Computed values

Crystal, System, Functional, Remark, Harmonic wavenumber of the band's lowest mode [cm-1], Harmonic wavenumber of the band's highest mode [cm-1], Harmonic wavenumber (as seen by a field normal to the surface) [cm-1], Harmonic wavenumber (as seen by a field parallel to the surface) [cm-1]
alpha-cristobalite SiO₂ (101) surface carrying 4.9 × 10¹⁴ single silanols/cm², "band of the torsion of CH3 bonded to N (3 modes per cell) at the reacting site after the step O-H* + HfCp(NMe2)3 → O-Hf(C5H5)(NMe2)2* + HNMe2, supercell cross-section 1.6 nm²", r²SCAN+rVV10, "such values missed their lab check in r2SCAN+rVV10; the product may have lower forms; less sure, as it couples to atoms that were held", 303, 350, 336, 315
Si(110) with a full monolayer of H in on-top sites, "band of the Si-H stretch of SiH bonded to three Si (4 modes per cell) at the reacting site after the step Si-H* + MoO2Cl2 → Si-MoO2Cl* + HCl, supercell cross-section 1.3 nm²", r²SCAN+rVV10, the product may have lower forms, 2166, 2186, 2176, 2169